Computed values

W replacing Hf near the interface of amorphous HfO2 on a single WS2 layer, within a-HfO2, 2.8 Å beyond interface 1, first shell of 6 O
functional: HISS
remark: one site in one model; not converged with the cell's size; the same calculation in HSE06 missed its lab check
Et − EV (+2/+1, ML WS2): 1.86 eV